First-principles data

[r2SCAN meta-GGA] ordered HfNbMn3Ga0.5Al0.5 (P-3m1, no. 164), (11-20) surface: workfunction = 4.0 eV
[r2SCAN meta-GGA] Co2MnGe (Fm-3m), (331) surface: workfunction = 4.3 eV
[r2SCAN meta-GGA] L21 Rh2MnSi, (331) surface: workfunction = 4.4 eV
[r2SCAN+rVV10] cadmium tin arsenide (CdSnAs2) (R-3m, no. 166), (10-14) surface: workfunction = 4.7 eV
[r2SCAN meta-GGA] Heusler Fe2TiSi, (110) surface, no spin: workfunction = 4.4 eV
[r2SCAN meta-GGA] Sr4Nb5O15 (C2/m), (20-1) surface: workfunction = 3.2 eV
[r2SCAN meta-GGA] ScTaN2 (P63/mmc, no. 194), (0001) surface: workfunction = 3.5 eV
[r2SCAN meta-GGA] HfW4C5 (P63/mmc), (10-10) surface: workfunction = 4.5 eV
[r2SCAN meta-GGA] Hf2SnO2 (I4/mmm, no. 139), (102) surface: workfunction = 3.6 eV
[r2SCAN meta-GGA] VRu3Si2 (Cmcm, no. 63), (100) surface: workfunction = 4.7 eV
[r2SCAN meta-GGA] Fe6CoPt2 (I4/mmm, no. 139), (112) surface: workfunction = 4.5 eV
[r2SCAN+rVV10] NaBi (P4/mmm), (111) surface: workfunction = 3.5 eV
[r2SCAN meta-GGA] LaMn2N2 (P-3m1), (01-11) surface: workfunction = 2.3 eV
[r2SCAN meta-GGA] V6Fe12Ga5Ge (Cmmm, no. 65), (100) surface: workfunction = 4.0 eV
[r2SCAN meta-GGA] ZrMoN2 (Pnma, no. 62), (110) surface: workfunction = 3.6 eV
[r2SCAN meta-GGA] Nb2Mn (I4/mmm), (116) surface, no spin: workfunction = 3.7 eV
[r2SCAN meta-GGA] SrCu4As2 (R-3m, no. 166), (11-20) surface: workfunction = 3.8 eV
[r2SCAN meta-GGA] Ca4Y2Mn3Al9 (P-3m1, no. 164), (0001) surface: workfunction = 2.7 eV
[r2SCAN meta-GGA] Fe3Ni (Fm-3m), (211) surface: workfunction = 4.2 eV
[r2SCAN meta-GGA] cubic perovskite BaVO3, (211) surface: workfunction = 3.4 eV
[r2SCAN meta-GGA] ordered AuGa1.5Al0.5 (P4/mmm, no. 123), (001) surface: workfunction = 4.7 eV
[r2SCAN meta-GGA] CaNbO3 (Pnma, no. 62), (012) surface: workfunction = 2.5 eV
[r2SCAN meta-GGA] Nb3VN4 (P63/mmc, no. 194), (10-10) surface: workfunction = 4.3 eV
[r2SCAN meta-GGA] Mo3Mn (Fm-3m, no. 225), (221) surface: workfunction = 4.2 eV
[r2SCAN meta-GGA] FeNi2Zn (Fm-3m, no. 225), (110) surface: workfunction = 4.9 eV
[r2SCAN meta-GGA] thorium sesquiselenide (Th2Se3) (P-4m2, no. 115), (001) surface: workfunction = 3.5 eV
[r2SCAN meta-GGA] dimanganese phosphide (Mn2P) (Fm-3m, no. 225), (210) surface: workfunction = 4.5 eV
[r2SCAN meta-GGA] Co2MnSi (Cmcm), (010) surface: workfunction = 4.5 eV
[r2SCAN meta-GGA] Ti2Si (I4/mcm, no. 140), (101) surface: workfunction = 3.6 eV
[r2SCAN+rVV10] Co2Rh (P-3m1, no. 164), (10-10) surface: workfunction = 4.7 eV
[r2SCAN+rVV10] Sc5Si2Bi2 (Cmce), (100) surface: workfunction = 4.4 eV
[r2SCAN meta-GGA] ScNi4Al3 (R-3m, no. 166), (11-20) surface, no spin: workfunction = 4.3 eV